Formula  Space group  System  Functional  Density of states N(E) averaged over approximately EF ± 0.4 eV [states/eV per atom]
Au2CuPdIn3Sn  Pmm2  3 + 3 superlattice  DFT-PBE  0.363